Calculated properties

Formula & Space group & Theory & Remark & Result \\
\hline
AsBr4Cd4Sb3 & No. 8 & HSE06+D3(BJ) & - & hole mass (harmonic mean over directions) 0.639 m_e \\
Cd$_{2}$Zn$_{5}$Te$_{7}$ & R3m & DFT (r2SCAN) & - & hole mass (harmonic mean over directions) 0.261 m_e \\
CsHgBrCl$_{2}$ & P2$_{1}$/m & PBEsol+D3 & doubtful & hole mass (harmonic mean over directions) 1.621 m_e \\
ordered In$_{0.5}$Ga$_{0.5}$VO$_{4}$ & C2/m & HLE16 & - & hole mass (harmonic mean over directions) 2.452 m_e \\
CdGaAsS & R3m & BEEF-vdW & doubtful: the gap is so narrow that the bands may be inverted & hole mass (harmonic mean over directions) 0.057 m_e \\
Ag$_{2}$NbAsO$_{6}$ & P$\bar{1}$ & AM05 & - & hole mass (harmonic mean over directions) 2.526 m_e \\
Rb$_{2}$Na$_{2}$ZrS$_{3}$Se & P1 & DFT-PBEsol & doubtful & hole mass (harmonic mean over directions) 3.028 m_e \\
ordered BeZn$_{0.5}$Cd$_{0.5}$S$_{2}$ & Pc & TASK & - & hole mass (harmonic mean over directions) 0.622 m_e \\
SrRuZnH$_{6}$ & R3m & OFR2 & - & hole mass (harmonic mean over directions) 6.340 m_e \\
Sr$_{2}$Y$_{2}$AgAuSe$_{2}$Te$_{4}$ & Amm2 & DFT (r2SCAN) & - & hole mass (harmonic mean over directions) 0.324 m_e; highest zone-centre vibration of the computed cell 171.4 cm⁻¹; energy of mixing from SrYAuSeTe2 and SrYAgSeTe2 in the Cmcm structure -0.529 meV/atom \\
KAg$_{2}$PO$_{3}$S & Cm & DFT (r2SCAN) & - & hole mass (harmonic mean over directions) 1.574 m_e \\
Pb$_{2}$CaS$_{3}$ & P$\bar{3}$m1 & DFT (LDA) & - & hole mass (harmonic mean over directions) 0.201 m_e; shear modulus (Hill average) 37.69 GPa; Young's modulus (Hill average) 94.99 GPa; elastic constant C11 111.8 GPa; elastic constant C12 34.79 GPa \\
Sr$_{2}$Ca$_{2}$Pb$_{2}$P$_{2}$BiSb & Cm & DFT (r2SCAN) & - & hole mass (harmonic mean over directions) 0.580 m_e \\
ordered CdS$_{0.2}$Te$_{0.6}$Se$_{0.2}$ & P1 & DFT-PBEsol & - & hole mass (harmonic mean over directions) 0.160 m_e; highest zone-centre vibration of the computed cell 258.6 cm⁻¹; energy of mixing from Cd5STe4 and Cd5SSe4 in the I-4 structure 3.996 meV/atom \\
In3SiCN3 & Pm & BLYP & - & hole mass (harmonic mean over directions) 0.337 m_e \\
ScNbO$_{4}$ & I4$_{1}$/a & DFT (r2SCAN) & - & hole mass (harmonic mean over directions) 1.848 m_e \\
RbBTiO$_{4}$ & F$\bar{4}$3m & TASK & doubtful & hole mass (harmonic mean over directions) 1.617 m_e \\
FrK$_{2}$TaO$_{4}$ & I$\bar{4}$2m & mBJ & doubtful & hole mass (harmonic mean over directions) 3.930 m_e \\
ordered CsIn$_{0.5}$Ga$_{0.5}$H$_{2}$ & Amm2 & TASK & - & hole mass (harmonic mean over directions) 0.259 m_e \\
CaHfIrAl & F$\bar{4}$3m & OFR2 & doubtful & hole mass (harmonic mean over directions) 0.687 m_e \\
B$_{2}$PN & P$\bar{4}$m2 & GLLB-SC & - & hole mass (harmonic mean over directions) 0.293 m_e \\
ordered K$_{0.25}$Na$_{0.25}$Li$_{0.5}$BeSb$_{0.25}$P$_{0.75}$ & Cm & DFT (r2SCAN) & - & hole mass (harmonic mean over directions) 0.327 m_e; shear modulus (Hill average) 28.21 GPa; Young's modulus (Hill average) 70.78 GPa; highest zone-centre vibration of the computed cell 671.0 cm⁻¹; Poisson's ratio (Hill average) 0.255; longitudinal speed of sound in a polycrystal 5.800 km/s \\
Na2TlBiIBr5 & P1 & DFT-PBEsol & - & hole mass (harmonic mean over directions) 0.849 m_e; shear modulus (Hill average) 4.85 GPa; Young's modulus (Hill average) 13.18 GPa; highest zone-centre vibration of the computed cell 157.2 cm⁻¹; energy of mixing from Na2TlBiI6 and Na2TlBiBr6 in the R3 structure 5.000 meV/atom; Poisson's ratio (Hill average) 0.359 \\
ordered In$_{1.5}$Ga$_{0.5}$S$_{3}$ & R3 & DFT-PBEsol & - & hole mass (harmonic mean over directions) 0.645 m_e \\
KTlGe$_{2}$Br$_{6}$ & R3 & DFT-PBEsol & - & hole mass (harmonic mean over directions) 0.139 m_e; shear modulus (Hill average) 5.77 GPa; Young's modulus (Hill average) 14.35 GPa; elastic constant C11 19.20 GPa; elastic constant C12 9.20 GPa \\
Ca$_{3}$Zn$_{5}$S$_{7}$Se & P3m1 & HLE16 & - & hole mass (harmonic mean over directions) 0.733 m_e \\
YNbO$_{4}$ & P2/c & optB86b-vdW & - & hole mass (harmonic mean over directions) 1.807 m_e \\
Ag$_{3}$NO$_{3}$S & R3c & DFT-PBEsol & - & hole mass (harmonic mean over directions) 1.853 m_e; shear modulus (Hill average) 7.83 GPa; Young's modulus (Hill average) 22.20 GPa; elastic constant C11 68.70 GPa; elastic constant C12 36.52 GPa; elastic constant C13 36.50 GPa \\
BeZn$_{3}$S$_{4}$ & I$\bar{4}$2m & DFT (r2SCAN) & - & hole mass (harmonic mean over directions) 0.449 m_e \\
CsTlAg$_{2}$Br$_{3}$Cl & P1 & r²SCAN+SOC & - & hole mass (harmonic mean over directions) 0.899 m_e \\
NaYSeTe & R3m & mTASK & - & hole mass (harmonic mean over directions) 0.524 m_e \\
ordered MgS$_{0.2}$Te$_{0.8}$ & Imm2 & SCAN+rVV10 & - & hole mass (harmonic mean over directions) 0.604 m_e \\